Calculated properties

formula	system	method	remark	log10 of the backward rate constant in s⁻¹ (300 °C, per site at unit coverages)
surface step BH3* + F* → BH2* + HF* on an Ir(211) slab carrying 12.8 preadsorbed F atoms per nm²	1.09 nm² of surface per periodic cell	harmonic transition-state theory on rev-vdW-DF2	this method missed its lab check on clean surfaces' barriers; a bond is so stretched that an adsorbate may be little more than its pieces; the layer rearranges into a higher form than its reference, and a lower one may exist; an adsorbed state may be short-lived	-1.5